Simulation summary

* CaSi (Cmcm), Caᵢ: DFT (PBEsol) (remark: not checked against measurements) effective formation energy at 300 °C and exact stoichiometry 3.49 eV
* vacant O site near the interface of orthorhombic-phase Hf₀.₅Zr₀.₅O₂(100) on amorphous SiO₂, 1.8 Å from interface 1 on the o-Hf₀.₅Zr₀.₅O₂ side, site with 2 Hf and 1 Zr neighbours: HSE06 hybrid DFT (remark: one site in one model; this method missed its lab check) isotropic hyperfine coupling constant A_iso of the 91Zr nucleus with the most spin density, charge state +1 -50.6 MHz
* a-HfO₂/a-InGa₃Zn₂O₈ interface with a nearby oxygen vacancy, 0.2 Å into the amorphous HfO2 from interface 1, total charge 0, reaction: the O vacancy + H2 → 2 H on its cations: r²SCAN+rVV10 (remark: one path at one site in one model; the products have a lower arrangement; not checked against measurements) energy change from the isolated neutral site and gaseous H₂ to the final state 0.28 eV
* thermal ALD of WSi2 on Si-terminated tetragonal WSi2(112) from WCl5, then SiH4, doses: 10 Pa for 2 s then 100 Pa for 10 s, with 5 s purges: a mean-field microkinetic model on r²SCAN+rVV10//rev-vdW-DF2 (worse than guessing on published processes) (remark: this model missed its lab check; some by-products' volatility is assumed; saturation is unsure, as dense layers rebuild the surface; a dose's limit may be the assumed depth at some temperatures) ALD window lower temperature limit, 50–400 °C scan 400 °C, ALD process window, max. temperature (50–400 °C scanned) 400 °C
* aqueous cleavage of the Sb-O bond of Sb(OH)2-OSb(OH)2 (a cluster model of the native oxide of a III-V compound of Sb) by HF with H3O⁺, associative alternative to the most favorable pathway found, 1 M etchant as a preformed complex, 3 added explicit waters: ωB97M-V/SMD//B3LYP-D4 (remark: this method missed its lab check; rough, as a constrained structure stands in for a saddle) Gibbs free energy barrier at 25 °C (largest rise from the reactants or any preceding minimum) 18.2 kJ mol⁻¹
* 2H-WS₂, Be_W, growth conditions chosen to minimise the dopant's formation energy, chemical potentials of -2.47 eV (Be) and -2.74 eV (W) referenced to the elements: r²SCAN+rVV10 with HSE06 band edges (remark: a lower state may be missing; not checked against measurements) E_f(q = -1, EF = E_VBM) 4.67 eV, E_f(q = -2, EF = E_VBM) 5.73 eV, energy of defect formation with the Fermi level at the gap centre 3.88 eV
* sphalerite-structure AlN:(Ca,Zr) with 12.5 at.% Ca and 12.5 at.% Zr relative to all cations, fully relaxed Al₃₆Ca₆Zr₆N₄₈ supercell, one special quasi-random structure: r²SCAN+rVV10 ECN(Al) 3.9, average first-shell bond length of Al 1.911 Å, ECN(Zr) 4.0, average first-shell bond length of Zr 2.059 Å, ECN(Ca) 4.0, average first-shell bond length of Ca 2.261 Å
* rutile TiO₂ with 1 Ti replaced by Sc and 1 by Ta in a supercell of 16 formula units, lowest arrangement found, stress-free, space group Fmm2, the ideal rutile cell's axes a ≤ b: PBEsol on r²SCAN+rVV10 geometries (remark: this method missed its lab check; its symmetry isn't settled) electronic dielectric constant along a 7.07, ion-clamped dielectric constant along b 7.07, high-frequency relative permittivity parallel to the c axis 8.33
* 8-formula-unit anatase TiO₂ cell containing 1 Zn_Ti and 1 oxygen vacancy (V_O), most stable of the configurations considered, cell and ions relaxed without stress, Cm (No. 8), a ≤ b along the ideal anatase axes: r²SCAN+rVV10 (remark: not checked against measurements; an anion lies between two sites, so this means little; includes local shifts around the defects) average polar displacement of Ti along a 0.000 Å, site-averaged Ti polar displacement δb 0.019 Å, c component of the average Ti polar displacement 0.008 Å
* TiF₄ adsorbed on the Si/Ti termination of Ti₅Si₃(0001): r²SCAN+rVV10//rev-vdW-DF2 (remark: the same calculation in rev-vdW-DF2 missed its lab check on binding energies; run without spin, with rev-vdW-DF2's change with spin added; the program warned about an electronic state) Gibbs free energy change on adsorption (harmonic) at 200 °C and 10 Pa -1.47 eV, Gibbs free energy change on adsorption (harmonic) at 300 °C and 10 Pa -1.21 eV, Gibbs free energy change on adsorption (harmonic) at 400 °C and 10 Pa -0.96 eV
* gas-phase abstraction Ru(cymene)(tmm) + H → Ru(cyclo[C(CH(CH2)(CH3))CHCHC(CH3)CHCH])(tmm) + H2, cymene: p-cymene, tmm: trimethylenemethane: ωB97M-V//ωB97X-D3(BJ) (remark: this method missed its lab check on transition metals' reaction enthalpies) reaction enthalpy ΔHr (298 K) -7.8 kJ mol⁻¹, ΔGr at 1 bar and 100 °C -16.8 kJ mol⁻¹, ΔGr at 1 bar and 200 °C -19.6 kJ mol⁻¹, ΔGr at 1 bar and 300 °C -22.5 kJ mol⁻¹, ΔGr at 1 bar and 400 °C -25.5 kJ mol⁻¹
* diamond cubic Si (Fd-3m), interstitial Hf, charge +2, spin 1, about C3v symmetry, nucleus: Hf with 10 Si at 2.52 to 2.85 Å, part of the defect and with the most spin: DD-PBE0 on HSE06 geometries (remark: the ground state is unsure) net unpaired spin inside the atomic Voronoi polyhedron 0.508 electrons